Calculated properties

HSE06 run on Ge (germanium), (C_Ge + Va_Ge) complex, at the measured lattice, charge -2, spin 1, about Cs symmetry, nucleus: Ge with 1 C at 1.99 Å and 3 Ge at 2.48 to 2.51 Å, 1.99 Å from the atom with the most spin, mean of 3 alike finished: site spin magnetisation (Voronoi-cell integration) = -0.012 electrons, site-projected net spin of s character (PAW sphere) = -0.004 electrons, site-projected net spin of p character (PAW sphere) = -0.019 electrons, d-projected spin magnetization within the atom's PAW sphere = 0.010 electrons
r2SCAN on HSE06 geometries run on cubic diamond (carbon), (Si_C + Va_C) complex, charge +1, spin 1/2, about C2h symmetry, nucleus: C with 4 C at 1.53 to 1.54 Å, 2.46 Å from the atom with the most spin, mean of 4 alike finished: site spin magnetisation (Voronoi-cell integration) = 0.018 electrons
DD-PBE0 on HSE06 geometries run on rutile stannic oxide (P4_2/mnm), Zn_Sn, charge -1, spin 1/2, about Cs symmetry, nucleus: Sn with 6 O at 2.06 to 2.07 Å, 4.8 Å from the atom with the most spin, mean of 2 alike finished: site spin magnetisation (Voronoi-cell integration) = 0.000 electrons
r2SCAN on HSE06 geometries run on cubic yttrium(III) oxide (Ia-3), Si_Y, charge 0, spin 1/2, on the Y site with 6 O at a mean 2.28 Å, about C1 symmetry, nucleus: Y with 6 O at 2.22 to 2.75 Å, 3.9 Å from the atom with the most spin (remark: this charge is never the stable one) finished: site spin magnetisation (Voronoi-cell integration) = 0.212 electrons
DD-PBE0 on HSE06 geometries run on low quartz (silicon dioxide), (As_Si + Hf_Si) complex, charge 0, spin 1/2, about C1 symmetry, nucleus: Si with 4 O at 1.61 to 1.62 Å, 3.11 Å from the atom with the most spin (remark: this charge is never the stable one) finished: site spin magnetisation (Voronoi-cell integration) = 0.008 electrons
DD-PBE0 on HSE06 geometries run on m-hafnium dioxide, Ag_i, charge +2, spin 1/2, about Ci symmetry, nucleus: Ag with 4 O at 2.07 Å and 2 Hf at 2.59 Å, part of the defect and with the most spin finished: site spin magnetisation (Voronoi-cell integration) = 0.402 electrons
r2SCAN on HSE06 geometries run on rutile TiO2 (P42/mnm), F on O's site next to F on O's site, charge 0, spin 1, about C2 symmetry, nucleus: O with 3 Ti at 1.87 to 2.02 Å, 2.02 Å from the atom with the most spin, mean of 2 alike finished: site spin magnetisation (Voronoi-cell integration) = 0.009 electrons
r2SCAN on HSE06 geometries run on θ-Al2O3 (C2/m), Mg on Al's site next to interstitial H, charge -1, spin 1/2, on the Al site with 6 O at a mean 1.93 Å, about C1 symmetry, nucleus: Al with 4 O at 1.77 to 1.79 Å and 1 H at 1.99 Å, 1.99 Å from the atom with the most spin (remark: this charge is never the stable one) finished: site spin magnetisation (Voronoi-cell integration) = 0.034 electrons
HSE06 run on diamond cubic Si (Fd-3m), Au on Si's site next to Bi on Si's site, charge -1, spin 1/2, about C1 symmetry, nucleus: Si with 3 Si at 2.32 to 2.36 Å and 1 Au at 2.37 Å, 3.91 Å from the atom with the most spin finished: site spin magnetisation (Voronoi-cell integration) = 0.175 electrons, site-projected net spin of s character (PAW sphere) = 0.010 electrons, site-projected net spin of p character (PAW sphere) = 0.065 electrons, d-projected spin magnetization within the atom's PAW sphere = 0.001 electrons
HSE06 run on GaP (gallium(III) phosphide), (Si_Ga + Va_Ga) complex, charge 0, spin 1, about Cs symmetry, nucleus: P with 1 Si at 2.23 Å and 2 Ga at 2.38 Å, 3.69 Å from the atom with the most spin finished: site spin magnetisation (Voronoi-cell integration) = 0.061 electrons, site-projected net spin of s character (PAW sphere) = 0.005 electrons, site-projected net spin of p character (PAW sphere) = 0.032 electrons, d-projected spin magnetization within the atom's PAW sphere = 0.001 electrons
PBEsol on HSE06 geometries run on 4H-silicon carbide, B dopant on a Si site next to a vanadium dopant on a Si site, 4H polytype, charge -1, spin 1/2, on the hexagonal site of Si and the quasi-cubic site of Si, about C1 symmetry, nucleus: Si with 4 C at 1.87 to 1.90 Å, 3.2 Å from the atom with the most spin finished: site spin magnetisation (Voronoi-cell integration) = 0.012 electrons
DD-PBE0 on HSE06 geometries run on monoclinic zirconium oxide, Co_Zr, charge -2, spin 3/2, about C1 symmetry, nucleus: Zr with 7 O at 1.97 to 2.34 Å, 3.85 Å from the atom with the most spin finished: site spin magnetisation (Voronoi-cell integration) = 0.005 electrons
HSE06 run on GaAs (gallium(III) arsenide), Os_Ga, charge 0, spin 1/2, about C3v symmetry, nucleus: Ga with 4 As at 2.45 Å, 8.09 Å from the atom with the most spin, mean of 3 alike (remark: sensitive to the k-mesh) finished: site spin magnetisation (Voronoi-cell integration) = 0.005 electrons, site-projected net spin of s character (PAW sphere) = 0.002 electrons, site-projected net spin of p character (PAW sphere) = 0.002 electrons, d-projected spin magnetization within the atom's PAW sphere = 0.001 electrons
r2SCAN on HSE06 geometries run on wurtzite GaN (P63mc), Mn on Ga's site next to Zn on Ga's site, charge 0, spin 3/2, about Cs symmetry, nucleus: Mn with 4 N at 1.81 to 1.94 Å, part of the defect and with the most spin finished: site spin magnetisation (Voronoi-cell integration) = 2.909 electrons
DD-PBE0 on HSE06 geometries run on hexagonal lanthanum(III) oxide (P-3m1), (Ge_La + Va_O) complex, charge 0, spin 1/2, on the O site with 4 La at a mean 2.39 Å, about Cs symmetry, nucleus: La with 6 O at 2.32 to 2.84 Å, 3.91 Å from the atom with the most spin (remark: this charge is never the stable one) finished: site spin magnetisation (Voronoi-cell integration) = 0.079 electrons
PBEsol on HSE06 geometries run on ZnO (zinc(II) oxide), (Cu_Zn + Si_Zn) complex, charge +2, spin 1/2, about C1 symmetry, nucleus: Si with 4 O at 1.64 to 1.67 Å, part of the defect, 3.54 Å from the atom with the most spin finished: site spin magnetisation (Voronoi-cell integration) = 0.000 electrons